First-principles data

Pd substituting for Pt (10-fold site) in MoPt2Si3 in Pmc21 (1 in 8) was studied in optPBE-vdW, where its DOS within ~0.4 eV of E$_F$ equals 0.227 states/eV per atom.
Within r2SCAN, the point defect $\mathrm{Mg_{Ti}}$ in TiSi$_2$ in P3$_2$12 (1/9 substitution) is found to have a lattice parameter a of 4.734 Å, a unit-cell parameter c of 6.591 Å, a mean dopant–neighbour distance over the 10 closest atoms of 2.772 Å and a ΔV$_{atom}$/V$_{atom}$ of 1.568 %.
Al$_3$Fe$_6$ZrHf$_2$ in Immm was studied in MACE-MPA-0 (machine-learned potential), where its S-wave velocity of the polycrystalline material equals 3.269 km/s and its Debye temperature (elastic) equals 450.1 K.
The (101) facet of Cu$_3$Ag$_2$ in I4/mmm (8.2 Å thin film) was studied in vdW-DF-cx (remark: doubtful: it includes the strain energy of another functional's geometry), where its specific surface energy equals 1.82 J/m².
The point defect $\mathrm{P_{O}}$ (3-fold site) in a sheet of PdSeO$_3$ (1/18 substitution) was studied in MS1, where its calculated widest band gap in the vicinity of the Fermi level equals 0.908 eV and its calculated energy of the lowest unoccupied state relative to the highest occupied state equals 0.908 eV.
The point defect $\mathrm{Cd_{Nb}}$ in NbS in P$\bar{3}$m1 (1/18 substitution) was studied in r2SCAN, where its lattice parameter a equals 3.337 Å, its unit-cell parameter c equals 6.628 Å, its mean dopant–neighbour distance over the 6 closest atoms equals 2.628 Å and its ΔV$_{atom}$/V$_{atom}$ equals 2.369 %.
Within r2SCAN, Ga substituting for Be (next to 10 Be, 1 Ni and 3 Zn) in Be6NiZn in R-3m (1 in 24) (remark: doubtful) is found to have a ΔE$_{sub}$ of 0.86 eV.
The neutral point defect $\mathrm{V_{Au}}$ in Heusler InAu$_2$Zr in Fm$\bar{3}$m (pure-element reservoirs, 32-atom supercell) was studied in PBEsol, where its energy of formation equals 0.86 eV.